{"compound": "Ca2B6O11", "space_group": "P21/c", "method": "DFT-r2SCAN", "B 2p electron count per atom (filled states)": 1.1, "barycentre of the filled part of the B 2p band referenced to the valence band edge Ev [eV]": -5.57, "O 2p electron count per atom (filled states)": 5.0, "barycentre of the filled part of the O 2p band referenced to the valence band edge Ev [eV]": -3.31}
{"compound": "Sr2Cu3P4", "space_group": "Ibam", "method": "DFT-r2SCAN", "Cu 3d electron count per atom (filled states)": 9.7, "DOS-weighted average of E − EF over occupied Cu 3d states [eV]": -3.50, "P 3p electron count per atom (filled states)": 4.2, "DOS-weighted average of E − EF over occupied P 3p states [eV]": -3.83}
{"compound": "orthorhombic Sr₂ZnUS₅", "space_group": "Cmc2₁, no. 36", "method": "DFT-r2SCAN", "Zn 3d electron count per atom (filled states)": 10, "barycentre of the filled part of the Zn 3d band referenced to the valence band edge Ev [eV]": -7.40, "U 6d electron count per atom (filled states)": 2.4, "U 5f electron count per atom (filled states)": 2.9, "barycentre of the filled part of the U 5f band referenced to the valence band edge Ev [eV]": -1.20, "S 3p electron count per atom (filled states)": 5.0}
{"compound": "rhombohedral CaS₂O₆", "space_group": "R3, no. 146", "method": "r2SCAN+rVV10", "S 3p electron count per atom (filled states)": 1.7, "barycentre of the filled part of the S 3p band referenced to the valence band edge Ev [eV]": -6.49, "O 2p electron count per atom (filled states)": 4.9, "barycentre of the filled part of the O 2p band referenced to the valence band edge Ev [eV]": -2.89}
{"compound": "tetragonal Ba₂PdZn₃Ga₄", "space_group": "P-4m2, no. 115", "method": "DFT-r2SCAN", "Ba 5p electron count per atom (filled states)": 6.0, "DOS-weighted average of E − EF over occupied Ba 5p states [eV]": -13.40, "Pd 4d electron count per atom (filled states)": 9.4, "DOS-weighted average of E − EF over occupied Pd 4d states [eV]": -3.15, "Zn 3d electron count per atom (filled states)": 10, "DOS-weighted average of E − EF over occupied Zn 3d states [eV]": -7.34}
{"compound": "RhSbSe3", "space_group": "Pnma", "method": "DFT-r2SCAN", "Rh 4d electron count per atom (filled states)": 8.0, "barycentre of the filled part of the Rh 4d band referenced to the valence band edge Ev [eV]": -2.51, "Sb 5s electron count per atom (filled states)": 1.9, "barycentre of the filled part of the Sb 5s band referenced to the valence band edge Ev [eV]": -8.81, "Sb 5p electron count per atom (filled states)": 2.6, "Se 4p electron count per atom (filled states)": 4.3}
{"compound": "monoclinic Cs₂Na₂IrO₄", "space_group": "C2/m, no. 12", "method": "DFT-r2SCAN", "Cs 5p electron count per atom (filled states)": 5.9, "barycentre of the filled part of the Cs 5p band referenced to the valence band edge Ev [eV]": -9.01, "Ir 5d electron count per atom (filled states)": 6.6, "barycentre of the filled part of the Ir 5d band referenced to the valence band edge Ev [eV]": -3.83, "O 2p electron count per atom (filled states)": 5.1, "barycentre of the filled part of the O 2p band referenced to the valence band edge Ev [eV]": -3.04}
{"compound": "monoclinic C₁₆H₈Br₂O₄", "space_group": "C2/c, no. 15", "method": "r2SCAN+rVV10", "Br 4p electron count per atom (filled states)": 5.0, "barycentre of the filled part of the Br 4p band referenced to the valence band edge Ev [eV]": -3.12}
{"compound": "triclinic C₁₈H₂₀N₆O₆", "space_group": "P-1, no. 2", "method": "r2SCAN+rVV10", "N 2p electron count per atom (filled states)": 3.0, "barycentre of the filled part of the N 2p band referenced to the valence band edge Ev [eV]": -6.47}
{"compound": "tetragonal Rb₂CuAuH₆", "space_group": "I4/mmm, no. 139", "method": "DFT-r2SCAN", "Rb 4p electron count per atom (filled states)": 6.0, "barycentre of the filled part of the Rb 4p band referenced to the valence band edge Ev [eV]": -11.20, "Cu 3d electron count per atom (filled states)": 9.8, "barycentre of the filled part of the Cu 3d band referenced to the valence band edge Ev [eV]": -1.46, "Au 5d electron count per atom (filled states)": 9.5, "barycentre of the filled part of the Au 5d band referenced to the valence band edge Ev [eV]": -5.05}
{"compound": "Y3NiGa10", "space_group": "Pmmm", "method": "DFT-r2SCAN", "Ga 4p electron count per atom (filled states)": 2.3, "DOS-weighted average of E − EF over occupied Ga 4p states [eV]": -3.66}
{"compound": "rhombohedral Ba₂CaNi₃F₁₂", "space_group": "R-3m, no. 166", "method": "r2SCAN+U", "Ba 5p electron count per atom (filled states)": 5.9, "barycentre of the filled part of the Ba 5p band referenced to the valence band edge Ev [eV]": -10.48, "Ni 3d electron count per atom (filled states)": 8.1, "barycentre of the filled part of the Ni 3d band referenced to the valence band edge Ev [eV]": -1.73, "F 2p electron count per atom (filled states)": 5.8, "barycentre of the filled part of the F 2p band referenced to the valence band edge Ev [eV]": -3.08}
{"compound": "rhombohedral PdCuZn₆", "space_group": "R-3m, no. 166", "method": "DFT-r2SCAN", "Pd 4d electron count per atom (filled states)": 9.6, "DOS-weighted average of E − EF over occupied Pd 4d states [eV]": -3.61, "Cu 3d electron count per atom (filled states)": 9.8, "DOS-weighted average of E − EF over occupied Cu 3d states [eV]": -3.54, "Zn 3d electron count per atom (filled states)": 10, "DOS-weighted average of E − EF over occupied Zn 3d states [eV]": -8.00}
{"compound": "triclinic RbTl₂MnI₆", "space_group": "P1, no. 1", "method": "r2SCAN+U+rVV10", "Rb 4p electron count per atom (filled states)": 6.0, "DOS-weighted average of E − EF over occupied Rb 4p states [eV]": -10.67, "Tl 6s electron count per atom (filled states)": 1.8, "DOS-weighted average of E − EF over occupied Tl 6s states [eV]": -4.77, "Tl 6p electron count per atom (filled states)": 1.1, "Mn 3d electron count per atom (filled states)": 5.2}
{"compound": "monoclinic PaRuGa₂", "space_group": "P2₁/m, no. 11", "method": "DFT-r2SCAN", "Ga 4s electron count per atom (filled states)": 0.9, "DOS-weighted average of E − EF over occupied Ga 4s states [eV]": -7.15, "Ga 4p electron count per atom (filled states)": 1.9, "DOS-weighted average of E − EF over occupied Ga 4p states [eV]": -3.35}
{"compound": "rhombohedral FrRb₂Au₃Sb₂", "space_group": "R-3m, no. 166", "method": "r2SCAN+rVV10", "Sb 5p electron count per atom (filled states)": 4.2, "barycentre of the filled part of the Sb 5p band referenced to the valence band edge Ev [eV]": -1.72}